First-principles data

- 6-cation-layer rutile (P42/mnm) TiO2(110) slab in vacuum, 2×1 cell, bare, 1 Al on Ti sites and 1 F on O sites per 38 Å² cell, dopants in the middle layers: one-shot HSE06 on r2SCAN+rVV10 orbitals and geometries (remark: not checked against measurements) solution energy (taking up corundum and HF and giving off rutile TiO2 and H2O) -0.305 eV per Al
- slab model of the orthorhombic Pca21 ZrO2 (111) surface (free-standing, 6 cation layers), c-axis polarization, 1×2 cell (92 Å²) containing 1 O vacancy and 2 Al in place of Zr, the dopants in the outermost cation plane on the P+ side, with 2 OH⁻ adsorbed on P+ and 2 H⁺ on P−: PBEsol on r2SCAN+rVV10 geometries (remark: not checked against measurements; includes a lasting rearrangement of the host) solution energy relative to corundum and monoclinic ZrO2 0.306 eV per Al
- slab model of the monoclinic HfO2 (111) surface (P21/c, free-standing, 6 cation layers), unpassivated slab, 1 Al in place of Hf and 1 interstitial H per 49 Å² in-plane cell, dopants in the topmost cation layer: LDA on r2SCAN+rVV10 geometries (remark: not checked against measurements) reaction energy for Al doping that consumes corundum and H2O and yields monoclinic HfO2 -0.023 eV per Al, change in vacuum-level offset upon doping (face nearer the dopants minus far face) -0.56 eV
- a free-standing (0001) film of 7 cation layers cut from wurtzite (P63mc) GaN, 2×2 cell, with 3 × (OH⁻ added on the positive face and H⁺ added on the negative face), doped with 1 Al for Ga per 35 Å² cell, dopants in the middle layers: r2SCAN on r2SCAN+rVV10 geometries (remark: not checked against measurements) solution energy (taking up wurtzite AlN and giving off wurtzite GaN) 0.029 eV per Al